Simulation summary

HISS gives AuSi₄Sb₂ in C2/m (+2% biaxial strain in the (001) plane, other dimensions held) a density of states within about 0.2 eV of the Fermi energy of 0.242 states/eV per atom, a strain energy per atom of 9.532 meV atom⁻¹ and an average of the two in-plane principal stresses (tension taken as positive) of 3.300 GPa. AM05 predicts that Al₃Cu₄ intermetallic in I4/mmm (+1% uniaxial strain along [001]) has a density of states within about 0.2 eV of the Fermi energy of 0.194 states/eV per atom. rMS-RPBEl gives Pd₅Mg intermetallic in C2/m a density of states within about 0.2 eV of the Fermi energy of 1.199 states/eV per atom. optPBE-vdW gives PrVOSe₂ in C2/m a density of states within about 0.2 eV of the Fermi energy of 1.445 states/eV per atom, a near-E_F spin polarization of 97.89 % and a max. atomic spin moment m_s of 1.929 μ_B. PBEsol predicts that CrRh intermetallic in R-3m (remark: not the ground state; doubtful) has a density of states within about 0.2 eV of the Fermi energy of 1.198 states/eV per atom, a Fermi-surface average of v_F of 4.071 10⁵ m/s, a shear modulus (VRH average) of 147.4 GPa, a VRH-averaged elastic modulus E of 377.7 GPa, an E − E(Pmma) of 138.2 meV atom⁻¹ and a Poisson's ratio (Hill) of 0.281. r2SCAN+D3(BJ)+SOC predicts that ordered MoTa₀.₅Nb₀.₅As₃ in Cm (at 3 GPa) has a density of states within about 0.2 eV of the Fermi energy of 0.420 states/eV per atom. LDA gives V in Pm-3n a density of states within about 0.2 eV of the Fermi energy of 1.429 states/eV per atom. HSEsol predicts that WSi8 in I4/mmm has a density of states within about 0.2 eV of the Fermi energy of 0.281 states/eV per atom. optB88-vdW predicts that ordered LaMg₂.₅Zn₁.₅ in C2 (on the lattice of La2Zn3Ag5) has a density of states within about 0.2 eV of the Fermi energy of 0.704 states/eV per atom. PBEsol gives cubic LuCu₅ a density of states within about 0.2 eV of the Fermi energy of 0.539 states/eV per atom. r2SCAN predicts that rocksalt HfN in Fm-3m has a density of states within about 0.2 eV of the Fermi energy of 0.298 states/eV per atom, a Fermi-surface average of v_F of 11.08 10⁵ m/s, a shear modulus (VRH average) of 164.7 GPa, a VRH-averaged elastic modulus E of 414.0 GPa, an elastic tensor component C11 of 615.3 GPa and an elastic tensor component C12 of 117.7 GPa. In experiments on HfN (Fm-3m), the shear modulus is 141 GPa (isotropic average), the Young's modulus is 498 GPa (rock salt, orientation average from single-crystal elastic constants), the C11 is 679 GPa (rock salt) and the C12 is 119 GPa (rock salt). r2SCAN predicts that hexagonal Ni₃N (-0.5% uniaxial strain along [1-100]) has a density of states within about 0.2 eV of the Fermi energy of 0.567 states/eV per atom, a strain energy per atom of 0.147 meV atom⁻¹ and a uniaxial tensile stress (negative in compression) of -1.000 GPa. optB88-vdW predicts that FeTa₂Ga₂ intermetallic in P4/mbm has a density of states within about 0.2 eV of the Fermi energy of 0.550 states/eV per atom, a near-E_F spin polarization of 21.79 % and a max. atomic spin moment m_s of 1.965 μ_B. PBEsol predicts that Rh₂Co₃ intermetallic in Fmmm (at 2.5 GPa) has a density of states within about 0.2 eV of the Fermi energy of 1.625 states/eV per atom, a near-E_F spin polarization of -49.07 % and a max. atomic spin moment m_s of 1.778 μ_B. MGGAC gives RuPtP (ruthenium platinum phosphide) in F-43m (-0.5% biaxial strain in the (110) plane) a density of states within about 0.2 eV of the Fermi energy of 0.321 states/eV per atom and a Fermi-surface average of v_F of 8.903 10⁵ m/s. PBEsol predicts that NbCr3Al2C2 in P3m1 (remark: doubtful: the average over energy may be far from the value at the Fermi level itself, and can even change the other way) has a density of states within about 0.2 eV of the Fermi energy of 0.720 states/eV per atom.